Calculated properties

When InGaAl2S5O [P1] (+3% biaxial strain in the (001) plane, other dimensions held) is calculated with HSE06, the computed lowest direct band-gap energy E_dir is 2.168 eV.
We ran PBE+D3(BJ) on trigonal Mo₃Se₇TeW [#156] and found that its computed lowest direct band-gap energy E_dir is 1.225 eV.
When a freestanding sheet of germanium monosulfide (same cell size and shape as GeSe) is calculated with PBEsol, the computed lowest direct band-gap energy E_dir is 1.512 eV.
When rhombohedral LuS₂Tl [#166] is calculated with PBE, the computed lowest direct band-gap energy E_dir is 2.430 eV.